Calculated properties

We ran GGA-PBEsol on a neutral molybdenum-on-aluminum antisite defect (next to 4 Al, 2 Mo and 6 Ti) in monoclinic Ti4MoAl3 [Cm, No. 8] (32-atom cell) and found that its density of states within about 0.4 eV of the Fermi level is 0.871 states/eV per atom.
We ran GGA-PBEsol on cubic YFe4P12 [Im-3, No. 204] and found that its density of states within about 0.4 eV of the Fermi level is 0.492 states/eV per atom, its shear modulus (Hill average) is 122.1 GPa, its Young's modulus (Hill average) is 297.1 GPa, its elastic constant C11 is 350.9 GPa, its elastic constant C12 is 87.20 GPa and its elastic constant C44 is 115.9 GPa.
We ran r2SCAN+rVV10 on indium replacing hafnium in tetragonal Co2HfSi2 [I4/mmm, No. 139] (20% In) and found that its density of states within about 0.4 eV of the Fermi level is 0.486 states/eV per atom.
We ran HSE on orthorhombic ScCo2Mg [Cmcm, No. 63] and found that its density of states within about 0.4 eV of the Fermi level is 0.427 states/eV per atom.
We ran r2SCAN+SOC on a neutral Al vacancy (site 1 of 2) in LaY5Al4 [P4/mmm] (40-atom cell) and found that its density of states within about 0.4 eV of the Fermi level is 0.669 states/eV per atom.
When monoclinic IrCo3Ni [Cm, No. 8] is calculated with GGA-PBEsol, the density of states within about 0.4 eV of the Fermi level is 1.267 states/eV per atom, the spin polarisation near the Fermi level is -40.44 %, the shear modulus (Hill average) is 127.9 GPa, the Young's modulus (Hill average) is 328.0 GPa, the largest spin moment on one atom is 1.755 μB and the Poisson's ratio (Hill average) is 0.282.
When a neutral Mg vacancy (next to 8 Mg, 5 Pt and 2 Zr) in Mg3ZrPt2 [Pmc21] (24-atom cell) is calculated with r2SCAN+D3(BJ)-ATM, the density of states within about 0.4 eV of the Fermi level is 0.499 states/eV per atom.
When a neutral rhodium-on-zinc antisite defect in tetragonal Rh4CuZnGa2 [P4/mmm, No. 123] (32-atom cell) is calculated with r2SCAN+D3(BJ)-ATM, the density of states within about 0.4 eV of the Fermi level is 0.671 states/eV per atom.